Simulation summary

The Cl interstitial (Cl_i) in cubic PtAl2 [Fm-3m] (Cl takes a site of Pt and pushes that atom out, under 1 bar each of HCl and H2, if no compound forms) was studied in r2SCAN+rVV10 on rescaled r2SCAN geometries (remark: not checked against measurements; the lowest interstitial has a host atom off its site, which may take a high barrier to reach; in the undisturbed crystal it would dissolve less, bind to vacancies much more strongly and perhaps move faster), where its log10 of the equilibrium concentration of dissolved Cl in atoms per host atom at 100 °C equals -20.1, its log10 of the equilibrium concentration of dissolved Cl in atoms per host atom at 400 °C equals -12.9 and its log10 of the equilibrium concentration of dissolved Cl in atoms per host atom at 800 °C equals -9.4.